Calculated properties

compound; system; functional; remark; nuclear quadrupole coupling constant C_Q of ¹⁷O [MHz]
amorphous mixed oxide of indium, gallium and zinc in the atomic proportions 3:2:1; O atom (bonded to 2 In and 2 Ga at 1.93 to 2.46 Å), defect-free, quenched sample 8; LAK on r2SCAN geometries; "such values missed their lab check; a learned potential made the glass"; 2.63